- Sc6Hf8N15 (I4/m): DFT (r2SCAN) heat of formation -2.04 eV per atom
- Rh5Bi8 (P-1): r2SCAN+rVV10 volumetric mass density 11.75 g/cm³, cohesive energy (E_coh) 3.99 eV per atom, DOS(E_F) 0.454 per eV per atom
- TiNbV2O9F(001) surface (P4/n): r2SCAN+U+rVV10 ionization potential 8.89 eV
- Mg9Zn3GeSe13 (R3): DFT (r2SCAN) shear modulus 14 GPa, tensile modulus 38 GPa
- YTi5Pt5AuGe6 (Pmm2): DFT (PBEsol) heat of formation -0.83 eV per atom
- CeB2C2 (P4/mbm): DFT (r2SCAN) magnetization M 0.00 μB per atom
- Cs4NbAlSb4 (I222): r2SCAN+rVV10 volumetric mass density 4.39 g/cm³, formation energy ΔE_cp relative to the most competing phases 66 meV/atom, cohesive energy (E_coh) 3.00 eV per atom
- Cs2Ta3IO12 (P4332): DFT (r2SCAN) shear modulus 87 GPa, tensile modulus 212 GPa